DFT results

Task: estimate the DFT-r2SCAN result for a vacant O site complexed with a P substitutional on Si in zircon (ZrSiO$_4$) (charge -3, atom: P with 1 O at 1.68 Å and 1 Zr at 2.40 Å, part of the defect).
Answer: QTAIM atomic charge of P in the ground state 0.07 e